First-principles data

LaPd (Cmcm), (111) top surface, current in that plane and perpendicular to [1-10], single crystal with fully diffuse surfaces | r²SCAN + a Boltzmann size-effect model (remark: not checked against measurements; its bulk resistivity comes from a calculation that missed its lab check) | thin-film resistivity at 295 K (5 nm thick): 32.9 μΩ cm | thin-film resistivity at 295 K (10 nm thick): 26.2 μΩ cm | thin-film resistivity at 295 K (20 nm thick): 22.9 μΩ cm